Calculated properties

At the HSE06 level, the V_As-Be_B complex in zinc-blende boron arsenide (remark: Be_B–v_As can rearrange into a lower defect; v_As(+1) can rearrange into a lower defect) shows an E_bind (Fermi energy at the valence band edge, energy released on pairing) of 1.43 eV.